DFT results

At the optB88-vdW level, Sc2BaS3 (11-20) in P-3m1, no. 164 (7.6 Å film) shows an electronic density of states near the Fermi level (within about 0.2 eV) of 0.649 states/eV per atom. According to PBEsol, Ni2Co5 (001) in C2/m, no. 12 (5.4 Å film) has an electronic density of states near the Fermi level (within about 0.2 eV) of 1.217 states/eV per atom, a spin polarisation near the Fermi level of -75.10 % and a largest atomic spin magnetic moment of 1.986 μB. According to vdW-DF3-opt2, a sheet of TiMoSe4 in Cm (2 layers) has an electronic density of states near the Fermi level (within about 0.2 eV) of 0.601 states/eV per atom. According to PBEsol, NiPtCo2Fe2 (10-10) in P-3m1, no. 164 (3.5 Å film) has an electronic density of states near the Fermi level (within about 0.2 eV) of 0.876 states/eV per atom, a spin polarisation near the Fermi level of -55.96 % and a largest atomic spin magnetic moment of 2.940 μB. According to rMS-RPBEl, Hf4ZrRh in P4/mmm has an electronic density of states near the Fermi level (within about 0.2 eV) of 1.021 states/eV per atom. At the r²SCAN+SOC level, Zr3SiN (100) in Cmcm, no. 63 (3.4 Å film) shows an electronic density of states near the Fermi level (within about 0.2 eV) of 0.830 states/eV per atom. At the r²SCAN level, NiNbHfSi2 (010) in C2/m, no. 12 (5.7 Å film) shows an electronic density of states near the Fermi level (within about 0.2 eV) of 0.786 states/eV per atom. At the HSEsol level, AlZnCa6 (100) in I4/mmm, no. 139 (7.9 Å film) (remark: doubtful) shows an electronic density of states near the Fermi level (within about 0.2 eV) of 0.786 states/eV per atom. According to LDA, AlAg2 (010) in Cm, no. 8 (7.3 Å film) (remark: doubtful) has an electronic density of states near the Fermi level (within about 0.2 eV) of 0.297 states/eV per atom. At the r²SCAN level, Ga2V6C (101) in I4/mmm, no. 139 (13.2 Å film) shows an electronic density of states near the Fermi level (within about 0.2 eV) of 0.746 states/eV per atom. At the optB86b-vdW level, the (100) surface of WNi3 in I4/mmm (7.1 Å film) shows an electronic density of states near the Fermi level (within about 0.2 eV) of 0.721 states/eV per atom. At the HSE03 level, the (11-20) surface of IrCo2Ni in P-6m2 (3.9 Å film) shows an electronic density of states near the Fermi level (within about 0.2 eV) of 0.312 states/eV per atom, a spin polarisation near the Fermi level of -15.54 % and a largest atomic spin magnetic moment of 2.308 μB.